crystal  case  functional  remark  result
the gas-phase reaction SnH2(NMe3) → SnH2 + NMe3  -  a collision-limit estimate on ωB97M(2)//PBE0-D3(BJ)  not checked against measurements  common logarithm of an upper bound on the high-pressure-limit rate constant in s⁻¹ at 200 °C 5.6; common logarithm of an upper bound on the high-pressure-limit rate constant in s⁻¹ at 300 °C 7.6; common logarithm of an upper bound on the high-pressure-limit rate constant in s⁻¹ at 400 °C 9.0
gas-phase reaction GaCl2(hmds) → GaCl2 + hmds  hmds: bis(trimethylsilyl)amido  a collision-limit estimate on PBE0-D3(BJ)  not checked against measurements  common logarithm of an upper bound on the high-pressure-limit rate constant in s⁻¹ at 200 °C -20.2; common logarithm of an upper bound on the high-pressure-limit rate constant in s⁻¹ at 300 °C -13.0; common logarithm of an upper bound on the high-pressure-limit rate constant in s⁻¹ at 400 °C -8.0
gas-phase reaction [InMe2(OH)]2 → 2 InMe2(OH)  -  a collision-limit estimate on ωB97M-V//PBE0-D3(BJ)  not checked against measurements  common logarithm of an upper bound on the high-pressure-limit rate constant in s⁻¹ at 200 °C -2.2; common logarithm of an upper bound on the high-pressure-limit rate constant in s⁻¹ at 300 °C 1.6; common logarithm of an upper bound on the high-pressure-limit rate constant in s⁻¹ at 400 °C 4.4
gas-phase reaction AsMe2(NEt2) → AsMe2 + NEt2  -  a collision-limit estimate on r2SCAN-D4//PBE0-D3(BJ)  not checked against measurements  common logarithm of an upper bound on the high-pressure-limit rate constant in s⁻¹ at 200 °C -2.8; common logarithm of an upper bound on the high-pressure-limit rate constant in s⁻¹ at 300 °C 1.1; common logarithm of an upper bound on the high-pressure-limit rate constant in s⁻¹ at 400 °C 3.9
gas-phase reaction ZnH(OtBu) → Zn(OtBu) + H  -  a collision-limit estimate on PBE0-D3(BJ)  not checked against measurements  common logarithm of an upper bound on the high-pressure-limit rate constant in s⁻¹ at 200 °C -19.3; common logarithm of an upper bound on the high-pressure-limit rate constant in s⁻¹ at 300 °C -13.0; common logarithm of an upper bound on the high-pressure-limit rate constant in s⁻¹ at 400 °C -8.6
gas-phase reaction [GeBr2]2 → 2 GeBr2  -  a collision-limit estimate on PBE0-D3(BJ)  not checked against measurements  common logarithm of an upper bound on the high-pressure-limit rate constant in s⁻¹ at 200 °C 8.9; common logarithm of an upper bound on the high-pressure-limit rate constant in s⁻¹ at 300 °C 10.6; common logarithm of an upper bound on the high-pressure-limit rate constant in s⁻¹ at 400 °C 11.8
gas-phase reaction Mo(C6H6)2 → Mo(C6H6) + C6H6  -  a collision-limit estimate on r2SCAN-D4//PBE0-D3(BJ)  not checked against measurements  common logarithm of an upper bound on the high-pressure-limit rate constant in s⁻¹ at 200 °C -18.7; common logarithm of an upper bound on the high-pressure-limit rate constant in s⁻¹ at 300 °C -12.1; common logarithm of an upper bound on the high-pressure-limit rate constant in s⁻¹ at 400 °C -7.5
gas-phase reaction WHCl5 → WCl5 + H  -  a collision-limit estimate on CCSD(T)//PBE0-D3(BJ)  not checked against measurements; spin-orbit coupling is treated only roughly  common logarithm of an upper bound on the high-pressure-limit rate constant in s⁻¹ at 200 °C 0.6; common logarithm of an upper bound on the high-pressure-limit rate constant in s⁻¹ at 300 °C 3.3; common logarithm of an upper bound on the high-pressure-limit rate constant in s⁻¹ at 400 °C 5.1
gas-phase reaction Sn(allyl)Me3 → SnMe3 + allyl  -  a collision-limit estimate on CCSD(T)//PBE0-D3(BJ)  not checked against measurements; the program warned about an electronic state  common logarithm of an upper bound on the high-pressure-limit rate constant in s⁻¹ at 200 °C -7.6; common logarithm of an upper bound on the high-pressure-limit rate constant in s⁻¹ at 300 °C -3.0; common logarithm of an upper bound on the high-pressure-limit rate constant in s⁻¹ at 400 °C 0.2
gas-phase reaction HfCp2(OtBu)2 → HfCp2(OtBu) + OtBu  -  a collision-limit estimate on r2SCAN-D4//PBE0-D3(BJ)  not checked against measurements  common logarithm of an upper bound on the high-pressure-limit rate constant in s⁻¹ at 200 °C -23.5; common logarithm of an upper bound on the high-pressure-limit rate constant in s⁻¹ at 300 °C -15.8; common logarithm of an upper bound on the high-pressure-limit rate constant in s⁻¹ at 400 °C -10.4
gas-phase reaction W(CO)5(OH2) → W(CO)5 + H2O  -  a collision-limit estimate on r2SCAN-D4//PBE0-D3(BJ)  not checked against measurements  common logarithm of an upper bound on the high-pressure-limit rate constant in s⁻¹ at 200 °C 6.6; common logarithm of an upper bound on the high-pressure-limit rate constant in s⁻¹ at 300 °C 8.3; common logarithm of an upper bound on the high-pressure-limit rate constant in s⁻¹ at 400 °C 9.5
the gas-phase reaction AlBr3(C2H4) → AlBr3 + C2H4  -  a collision-limit estimate on ωB97M(2)//PBE0-D3(BJ)  not checked against measurements  common logarithm of an upper bound on the high-pressure-limit rate constant in s⁻¹ at 200 °C 11.7; common logarithm of an upper bound on the high-pressure-limit rate constant in s⁻¹ at 300 °C 12.6